YNiAl4 (#51); r2SCAN meta-GGA; mean Bader charge (Y): 1.45 e; mean Bader charge (Ni): -3.93 e; mean Bader charge (Al): 0.62 e
Na3Mn2PuSe6 (#12); r2SCAN meta-GGA; mean Bader charge (Na): 0.85 e; mean Bader charge (Mn): 1.22 e; mean Bader charge (Pu): 1.81 e; mean Bader charge (Se): -1.13 e